compound, space group, theory, remark, CBM effective mass [m0]
Zn2AsBr, I-42d, rev-vdW-DF2, -, 0.10
AgGaGeSe4, I-4, DFT-LDA, -, 0.11
ordered PbS0.2Te0.8, R3m, PBEsol+U, -, 0.39
HfZrTiTeS5, P1, r2SCAN+D3(BJ), doubtful, 0.70
RbMgSb, P4/nmm, DFT (r2SCAN), -, 0.29
YScGa2N4, C2/m, DFT (r2SCAN), -, 0.50
Fr3HBrCl, C2/m, r2SCAN+D3(BJ)-ATM, -, 0.44
CaZrRhAl, F-43m, mBJ, doubtful, 0.26
Sr3PbO4, I4mm, SCAN, -, 0.68
CsAcSeTe, R3m, DFT (PBEsol), -, 0.49
CsH2As, C2, DFT-LDA, -, 0.40
MgCu2SnSeTe3, Cm, mBJ, doubtful, 0.33